DFT results

With r2SCAN with semicore states, we obtain for an O atom (bonded to 1 In, 1 Ga and 1 Zn at 1.88 to 2.06 Å) in amorphous In-Ga-Zn oxide (In:Ga:Zn = 2:2:1) (defect-free, quenched sample 4) (remark: such values missed their lab check; a learned potential made the glass) a quadrupole coupling C_Q of ¹⁷O of 4.81 MHz.

Calculations on the reaction Al(EtCp)I2* → AlI2* + (EtCp)* on Al/Co-terminated CoAl(110) with rev-vdW-DF2 (remark: this method missed its lab check; a bond is so stretched that an adsorbate may be little more than its pieces; the program warned about an electronic state; the barrier may be far too high, as the path may not begin at the reactant's lowest pose) yield an activation barrier from the adsorbed reactant of 1.33 eV.

Calculations on the reaction [C2H2N3]* + Mo(CO)6 → [C2H2N3]Mo(CO)5* + CO at a full inhibitor layer of 1,2,4-triazole (bound by triazole + OH* → C2H2N3* + H2O; 3.4 per nm²), less one molecule per cell, on a-SiO2 (4.1 OH/nm²) (1.45 nm² periodic slab, gas held at 10 Pa) with transition-state theory on ωB97M-V//r2SCAN+rVV10 (remark: not checked against measurements; from a constrained structure, not a true saddle; one patch of a glass that a learned potential made; the slab has a lower form; with estimated vibrations) yield a log10 of the net rate per site in s⁻¹, ignoring competing reactions (150 °C) of -10.1, a log10 of the net rate per site in s⁻¹, ignoring competing reactions (250 °C) of -8.2 and a log10 of the net rate per site in s⁻¹, ignoring competing reactions (350 °C) of -7.0.

With B3LYP-D4/C-PCM, we obtain for H3O⁺-assisted hydrolysis of Si(OH)3–NHSi(CH3)3 (a cluster mimicking SiCN) at the Si–N bond in water (3 additional explicit H₂O, etchant at 1 mol L⁻¹, associative reaction path) (remark: this method missed its lab check; ωB97M-V's Si-N barriers are far below those from measured etch rates) a Gibbs energy rise at 25 °C (between the two points that set ωB97M-V's barrier) of 52.4 kJ/mol.

Calculations on SiGe (F-43m) with Tl on 6.25% of the Ge sites (1.5×10²¹ cm⁻³) (ordered alloy, periodic array of neutral dopants, at the undoped r2SCAN lattice, no spin-orbit coupling) with r²SCAN (remark: not checked against measurements) yield a spectral weight kept by the unfolded band (at the Fermi surface) of 66 %, a share of the band on Tl (at the Fermi surface) of 11 % and a share of the band on the replaced atom before doping (at the Fermi surface) of 3.7 %.

Calculations on dissociative electron capture by Al(OSiH3) to form Al + SiH3O⁻ in the gas phase with r2SCAN-D4//ωB97X-D3(BJ) (remark: not checked against measurements) yield a thermochemical threshold energy at 0 K of 2.60 eV.

Calculations on a threefold-coordinated Ge defect (bonded to three Ge) to which H is added, near the interface of HfO2 on (001)-oriented Ge (0.6 Å deep in Ge, interface 2, bottom Ge(001)/HfO2 interface) with HISS (remark: one site in one model; a lower structure may be missing; not checked against measurements) yield a passivation reaction energy (negative if exothermic) exchanging atoms with H2 molecules (Fermi level at mid-gap of Ge) of -0.72 eV.

Calculations on a free-standing (001) film of 6 cation layers cut from tetragonal (P42/nmc) HfO2 (indexed on a 3.6 × 3.6 × 5.2 Å cell, at -1.5% biaxial strain, bare) with one-shot HSE06 on r2SCAN+rVV10 orbitals and geometries (remark: not checked against measurements; the k-mesh can miss a band edge) yield an electron affinity (from the bulk band edge, mean of both faces) of 2.70 eV.

Calculations on a surface Ti atom (bonded to 8 Si, and to F of the adsorbate; 0.1 Å above the adsorbate-free surface's top heavy atom) beside intact adsorbed SiF4 on clean C54-TiSi2(001) (coverage 0.64 × 10¹⁴ cm⁻²) with r2SCAN ΔSCF on r2SCAN+rVV10 geometries (remark: its lab check passed, but had no case like this; the thin slab distorts; the surface is metastable, as it has a lower form; its calibration, in a metal, may not carry over; a bond of the surface opens) yield a core-level Ti 2p3/2 binding energy (from the Fermi level, calibrated to one measured line) of 454.21 eV.

With ωB97M-V//PBE0-D3(BJ), we obtain for the gas-phase reaction Mg(OtBu)2 + NH3 → Mg(NH2)(OtBu) + tBuOH (remark: not checked against measurements; the saddle lies below the separated products; the reactants first form a complex; the barrier from the reactants' complex may be much higher) an activation enthalpy at 298 K (one step, from separated reactants) of -37.2 kJ/mol, a Gibbs energy of activation at 298 K and 1 bar (one step, from separated reactants) of 7 kJ/mol, a Gibbs energy of activation at 500 K and 1 bar (one step, from separated reactants) of 38 kJ/mol and a Gibbs energy of activation at 700 K and 1 bar (one step, from separated reactants) of 68 kJ/mol.

Calculations on HF + SiH2F(GeH3) → SiH2F2 + GeH4 (in water) (undissociated species, c = 1 mol/L, pure H2O as implicit solvent only) with DLPNO-CCSD(T)/CBS//B3LYP-D4 plus ωB97M-V/SMD solvation (remark: checked against only a few measurements; the continuum hydrates HF too weakly) yield a Gibbs energy of reaction at 25 °C of -128.7 kJ/mol.

With r2SCAN+rVV10, we obtain for isolated Bi atom on a suspended pristine 1H-WS2 monolayer (as adsorbed, periodic sheet model with 81 atoms) a highest filled level relative to the vacuum (on the atom's side) of -5.29 eV and a lowest empty level relative to the vacuum (on the atom's side) of -3.94 eV.

Calculations on the gas-phase reaction Zr(MeCp)Me3 → Zr(MeCp)Me2 + Me with a collision-limit estimate on ωB97M-V//PBE0-D3(BJ) (remark: not checked against measurements) yield a log10 of an upper bound on the high-pressure rate constant in s⁻¹ (200 °C) of -15.1, a log10 of an upper bound on the high-pressure rate constant in s⁻¹ (300 °C) of -9.3 and a log10 of an upper bound on the high-pressure rate constant in s⁻¹ (400 °C) of -5.2.

With PBEsol, we obtain for the jump of one matrix silicon atom into an adjacent vacant silicon site in hexagonal tantalum disilicide (P6222, #180) (d = 2.83 Å, Δ(x, y, z) = (0.32, -0.37, 0) in fractional coordinates) (remark: not checked against measurements) an energy barrier of 0.54 eV.

Calculations on the bcc Mo(110) surface vacancy (bulk-truncated surface) with RPBE (remark: the same calculation in r2SCAN missed its lab check on pure metals' adatoms) yield a migration barrier (along [001]) of 1.25 eV, an activation energy of diffusion, formation plus migration (along [001]) of 2.60 eV, a migration barrier (across [001]) of 1.25 eV and an activation energy of diffusion, formation plus migration (across [001]) of 2.60 eV.

Calculations on a complex of a Zn antisite on the Ga site and a Zn antisite on the Ga site (Zn_Ga–Zn_Ga) in monoclinic IGZO (P2/m, #10) (ordered-cation model, ground-state structure for each q) with HSEsol (remark: the supercell may bias an open shell's anisotropy; not checked against measurements) yield a lowest principal value of the elastic dipole (positive if it expands the crystal) (charge 0) of 5.3 eV, a middle principal value of the elastic dipole (positive if it expands the crystal) (charge 0) of 7.0 eV and a highest principal value of the elastic dipole (positive if it expands the crystal) (charge 0) of 7.4 eV.

With scalar-relativistic MP2, we obtain for the He–Ta pair (neutral atoms, isolated) (most stable electronic state found, E = 0 for the dissociated atoms) (remark: not checked against measurements) an interaction energy (0.35 Å apart) of 662.3 eV, an interaction energy (0.4 Å apart) of 468.0 eV, an interaction energy (0.45 Å apart) of 337.4 eV and an interaction energy (0.5 Å apart) of 247.2 eV.

Calculations on N trapped at a vacancy in Rh (Fm-3m) (N next to 5 Rh) with RPBE on rescaled r2SCAN geometries (remark: not checked against measurements) yield a binding energy of interstitial N to the vacancy (positive if they attract, without zero-point energy) of 0.83 eV and a binding energy of interstitial N to the vacancy (positive if they attract, with zero-point energy from r2SCAN) of 0.82 eV.

Calculations on the reaction Ru(Me-amd)(CO)* → Ru(CO)* + Me-amd* on Ru(0001) precovered with 9.8 O per nm² (1.02 nm² cell, Me-amd: N,N'-dimethylacetamidinate) with RPBE//rev-vdW-DF2 (remark: this method puts whole depositions too far uphill) yield a reaction energy (each species adsorbed separately) of 0.79 eV.

Calculations on interstitial B at the Σ11 (113)[1-10] symmetric tilt grain boundary in fluorite CoSi2 (2.13 solute atoms per nm²) with PBEsol + Landauer transport (remark: the same calculation in r2SCAN missed its lab check on pure metals' clean boundaries; may not be converged) yield a specific resistance added to the clean boundary's of 0.8 fΩ m², a specific resistance of 2.68 fΩ m², a mean electron reflection probability of 68.4 % and a Landauer conductance per area of 0.2557 ×10¹⁵ S/m².

With r2SCAN + SOC, we obtain for tetragonal AsCdPd5 (P4/mmm, #123) (r2SCAN-optimized geometry) a ballistic conductance per area (across the (001) plane) of 0.538 ×10¹⁵ S/m², a ballistic conductance per area (across the (100) plane) of 0.428 ×10¹⁵ S/m², a ballistic conductance per area (across the (110) plane) of 0.472 ×10¹⁵ S/m², a ballistic conductance per area (across the (101) plane) of 0.485 ×10¹⁵ S/m² and a ballistic conductance per area (across the (111) plane) of 0.488 ×10¹⁵ S/m².

With r2SCAN-D4//ωB97X-D3(BJ), we obtain for gaseous Rh(hfac)(CO) (hfac: hexafluoroacetylacetonate) an energy of the triplet relative to the singlet of 31.2 kJ/mol.

Calculations on an interstitial Cu atom (Cu_i) in zinc-blende aluminum phosphide (optimal growth conditions for doping, Cu at 0 eV on a chemical-potential scale where the pure element is 0) with r2SCAN with HSE06 band edges + a hydrogenic model with r2SCAN's band mass (remark: a lower state may be missing; not converged with the cell's size; not checked against measurements) yield a formation energy with Fermi level at valence band top (charge 0) of 2.04 eV.

Calculations on the 90-degree Shockley partial in cubic silicon carbide (F-43m, #216) (Burgers vector 1/6⟨112⟩, line along ⟨110⟩, glide plane (111), core structure: glide set, with the single-period reconstruction, dipole array with cores 15 Å apart) with dielectric-dependent r2SCAN hybrid on r2SCAN geometries (remark: the same calculation in HSE06 missed its lab check) yield a highest filled level above the bulk valence band (over both cores, with a bulk gap of 2.6 eV) of 0.56 eV and a lowest empty level above the bulk valence band (over both cores, with a bulk gap of 2.6 eV) of 2.65 eV.

With ωB97M-V/C-PCM//B3LYP-D4, we obtain for the aqueous cleavage of the Ge-O bond of GeF3-OGe(OH)3 (a cluster model of GeO2) by HCl (3 further explicit waters, etchant at 1 mol/L, its parts already together, associative path) (remark: this method missed its lab check) a Gibbs energy barrier at 25 °C (largest rise from the reactants or any minimum reached first) of 29.1 kJ/mol and a log10 of the Eyring rate per bond in s⁻¹ (25 °C, 1 mol/L of preassociated etchant) of 7.7.

Calculations on the reaction CH3OH* → CH3* + OH* on Ni-terminated δ-Ni2Si(100) (axes b < a < c) with RPBE//rev-vdW-DF2 (remark: not checked against measurements) yield a reaction energy (each species adsorbed separately) of -0.48 eV.

With rev-vdW-DF2, we obtain for AlClI3 adsorbed on Al-terminated θ-CuAl2(001) (remark: an adsorbate has partly split; some starts fell apart, so it may be short-lived) a shortest bond from adsorbate Al to surface Al of 2.62 Å, a shortest bond from adsorbate Cl to surface Al of 2.30 Å, a shortest bond from adsorbate I to surface Al of 2.67 Å, a Al-Cl bond length within the adsorbate of 2.44 Å and a longest Al-I bond length within the adsorbate of 3.12 Å.

Calculations on La-doped In2O3 (Ia-3, 9.5×10²⁰ cm⁻³, 3.12% of In sites substituted) (periodically repeated neutral dopants, site with 6 O neighbors and point symmetry 2, r2SCAN lattice constants of the pristine host, no SOC) with r²SCAN (remark: not checked against measurements; another form is close in energy, and other methods may prefer it) yield a shift of the valence band edge on doping (aligned at the host's cores) of -0.019 eV, a spectral weight kept by the valence band edge of 96 %, a share of the valence band edge on La of 1.4 %, a shift of the conduction band edge on doping (aligned at the host's cores) of 0.118 eV, a spectral weight kept by the conduction band edge of 94 % and a share of the conduction band edge on La of 0.3 %.

With transition-state theory on ωB97M-V//r2SCAN+rVV10, we obtain for the reaction SiH4(g) + Cl* → SiH3* + HCl(g) (exchange with a surface group; the two bonds swap partners) at a surface Si atom that is rebonded to a step on chlorine-terminated Si(001)-2×1 surface with SB steps in the rebonded configuration (surface cell area 4.73 nm²) (remark: not checked against measurements) a log10 of the rate of crossing the barrier in s⁻¹ (from the gas at 1 Torr, per free site, 400 °C) of -9.6, a log10 of the rate of crossing the barrier in s⁻¹ (from the gas at 1 Torr, per free site, 600 °C) of -6.5, a log10 of the rate of crossing the barrier in s⁻¹ (from the gas at 1 Torr, per free site, 800 °C) of -4.6, a log10 of the rate of crossing the barrier in s⁻¹ (from the gas at 1 Torr, per free site, 1000 °C) of -3.2, a log10 of the rate constant of crossing the barrier in s⁻¹ (from the adsorbed state, 400 °C) of -2.5 and a log10 of the rate constant of crossing the barrier in s⁻¹ (from the adsorbed state, 600 °C) of 0.9.

With LDA on r2SCAN+rVV10 geometries, we obtain for a freestanding ZrO2 membrane with (011) faces and 8 cation layers, derived from the polar oIII polymorph (Pca2_1) (polar c axis, coverage of 4 H2O per 38 Å² on each face) (remark: not checked against measurements) an energy of the crystal that it was cut from relative to the bulk monoclinic (P21/c) phase of 40.1 meV per cation.

Calculations on an O vacancy in amorphous In-Zn oxide (In:Zn = 1:3) with HISS (remark: a learned potential made the glass; not checked against measurements; leaves out sites that trap nothing; some of its traps are shallow in r2SCAN, and may ionise in a larger cell) yield a standard deviation over sites of the transition level (+2/0) of 0.30 eV, a standard deviation over sites of the transition level (+2/0, after any downhill hop at each charge) of 0.29 eV and a standard deviation over sites of the transition level (+2/0, with both charges kept at one site) of 0.23 eV.

With ωB97M-V//r2SCAN+rVV10, we obtain for the reaction InCl3* + N2H4(g) → InCl3(N2H4)* at a top In atom (originally bonded to 5 O) on clean In2O3(111) surface of the bixbyite phase (surface unit cell of 1.78 nm²) (remark: not checked against measurements; a state may be metastable; the last uptake includes an O atom's return to its site) a reaction energy of the ligand's uptake of -1.12 eV.